{"compound": "hydrogen-passivated silicon (111) surface outside the reaction site", "system": "reaction GeH4(g) → GeH3* + H* (dissociative adsorption) at two neighbouring top atoms (bare Si and bare Si), lateral cell area of 1.15 nm²", "method": "transition-state theory on RPBE//r²SCAN+rVV10", "remark": "r2SCAN+rVV10 missed its lab check on barriers", "common logarithm of the barrier-crossing frequency per free site, in s⁻¹, from the gas at 1 Torr and 400 °C": 1.5, "common logarithm of the barrier-crossing frequency per free site, in s⁻¹, from the gas at 1 Torr and 600 °C": 1.9, "common logarithm of the barrier-crossing frequency per free site, in s⁻¹, from the gas at 1 Torr and 800 °C": 2.2, "common logarithm of the barrier-crossing frequency per free site, in s⁻¹, from the gas at 1 Torr and 1000 °C": 2.4}
{"compound": "α-cristobalite SiO₂(101) surface with 4.9 single silanol groups/nm²", "system": "reaction O-H* + SiH3(NSi2H6) → O-SiH2(NSi2H6)* + H2 (first ligand exchange), lateral cell size 1.63 nm²", "method": "transition-state theory on HSE06-D3(BJ)//r²SCAN+rVV10 with a ωB97M-V cluster correction", "remark": "r2SCAN+rVV10 missed its lab check on barriers", "common logarithm of the reaction rate in s⁻¹ per open site under 1 Torr of reactant gas at 100 °C": -12.5, "common logarithm of the reaction rate in s⁻¹ per open site under 1 Torr of reactant gas at 200 °C": -10.0, "common logarithm of the reaction rate in s⁻¹ per open site under 1 Torr of reactant gas at 300 °C": -8.3, "common logarithm of the reaction rate in s⁻¹ per open site under 1 Torr of reactant gas at 400 °C": -7.1, "log10 k for the surface reaction of the adsorbed reactant (k in s⁻¹, 100 °C)": -8.6, "log10 k for the surface reaction of the adsorbed reactant (k in s⁻¹, 200 °C)": -4.5}